First-principles data

- (Hf, C)-codoped zb-AlN (Hf on 4.17% of cation sites, C on 4.17% of anion sites), no applied stress, one SQS realization with cell contents Al$_{46}$Hf$_{2}$C$_{2}$N$_{46}$: LDA (remark: not checked against measurements) energy difference from the wurtzite phase, E − E$_{wurtzite}$ 54.6 meV per formula unit